DFT results

PET-OMat-S (machine-learned potential) gives AsLa₂Te [No. 123] an elastic constant C44 of 17.14 GPa, a Poisson's ratio (Hill average) of 0.285, a longitudinal speed of sound in a polycrystal of 4.025 km/s, a transverse speed of sound in a polycrystal of 2.208 km/s and an elastic Debye temperature of 231.3 K.
r2SCAN gives half-Heusler CoSbTi [No. 216] (+2.4% biaxial strain in the (001) plane) an energy relative to the unstrained cell of 18.18 meV/atom and a mean in-plane stress, positive in tension of 7.051 GPa.
HSE06 gives TiPtNiZn [I-4m2] (-2.25% uniaxial strain along [100], other dimensions held) (remark: without LO-TO splitting) a highest zone-center phonon of 291 cm⁻¹.
PBEsol gives ordered Cd₀.₂Zn₀.₈Se₀.₂Te₀.₈ [No. 160] (-1.2% biaxial strain in the (10-10) plane) an energy relative to the unstrained cell of 2.243 meV/atom and a mean in-plane stress, positive in tension of -1.081 GPa.